Simulation summary

## SrAs2Se3S (P1)
PET-OMAD-S (machine-learned potential) results
volume: 27 Å³/atom